Simulation summary

Calculations on SnPb4SeTe4 in C2/m with r2SCAN+rVV10 (remark: doubtful: it includes the strain energy of another functional's geometry) yield an E_mix (ref. Pb5SeTe4 and Sn5SeTe4, both C2/m) of -1.038 meV/atom.